Q: What does r²SCAN with spin–orbit coupling give for Sr7Br2Cl12 (space group P-6)?
A: The valence spin splitting is 0.00 meV and the conduction spin splitting is 0.00 meV.